Calculated properties

| crystal | symmetry | system | method | remark | computed band gap Eg [eV] | experimental value |
|---|---|---|---|---|---|---|
| Ga6N2P3As | P3m1, No. 156 | +4.5% shear strain between [1-100] and [0001] | MN15 | - | 1.32 | - |
| AlTa3 | P4/mmm, No. 123 | - | N12 | - | 0.00 | AlTa3 (phase not stated): band gap = 0 eV (metallic, no gap) |
| C22H10Cl4N2 | P-1 | at 4 GPa | rVV10 | - | 1.21 | - |
| InB3N4 | Cm | - | MS1 | - | 0.17 | - |
| baddeleyite-type titanium dioxide | P21/c, No. 14 | - | GW (G0W0@r2SCAN) | - | 3.76 | TiO2 (phase not stated): band gap = 3.22 eV |
| GaCdNb4C2 | P-6m2, No. 187 | on the lattice of Nb4InGaC2 | r²SCAN | - | 0.00 | - |
| InBi (indium bismuthide) | P2/m, No. 10 | P2/m order with 50% unlike pairs | MS0 | - | 0.00 | - |
| Cu2GaMnSe4 | I-42m | - | HSE | - | 0.00 | - |
| Mo3NbCN3 | P3m1, No. 156 | +0.8% biaxial strain in the (0001) plane | LDA | - | 0.00 | - |
| Mn2Pt3Co4 | C2/m, No. 12 | -2.4% biaxial strain in the (001) plane | PBEsol+DMFT | - | 0.00 | - |
| CoSnF6 | I4/m | spins alternating (110) planes | GW (G0W0@HSE06) | doubtful: the cells may differ in a second way, such as a distortion that only some of them made, so their differences needn't come from the stated change | 5.61 | - |
| C3H6N8 | P-1 | at 4 GPa | r2SCAN+D3(BJ) | - | 4.10 | - |
| Sn3VSe8 | P-3m1, No. 164 | - | r2SCAN+rVV10 | - | 0.00 | - |
| Li2Ba2BiSb | Imma | -1% biaxial strain in the (001) plane | evGW@r2SCAN | - | 0.73 | - |
| Al4Ga3InN8 | R3m, No. 160 | - | r²SCAN | - | 1.66 | - |
| TeSe3O | P1, No. 1 | - | RS-DDH | - | 1.54 | - |